Task: estimate the LDA result for aluminum-doped HfO$_{2}$ in the polar Pca2_1 phase, Al on 6.25% of cation sites with compensating V_O on 1.56% of O sites (clamped to the polar phase's (001) plane at -2% biaxial strain, in its own lowest orientation, one quasi-random Hf30Al2O63 cell) (remark: not checked against measurements).
Answer: shortest edge of the pseudocubic cell 4.859 Å, middle edge of the pseudocubic cell 5.063 Å and longest edge of the pseudocubic cell 5.183 Å

Q: What does PBE0-D3(BJ) give for the gas-phase reaction Te(NMe2)2 + NH3 → Te(NH2)(NMe2) + HNMe2 (remark: not checked against measurements; the barrier from the reactants' complex may be much higher)?
A: The activation enthalpy at 298 K (one step, from separated reactants) is 61.8 kJ/mol and the activation entropy at 298 K and 1 bar (one step, from separated reactants) is -154 J/(mol K).